- LaSrBa2O4 (C2/m, No. 12): r2SCAN mean distance from Ba to its 6 nearest neighbours 2.794 Å, mean distance from Sr to its 6 nearest neighbours 2.593 Å
- Ca2SrBaI8 (Immm, No. 71): r2SCAN mean distance from Ba to its 6 nearest neighbours 3.414 Å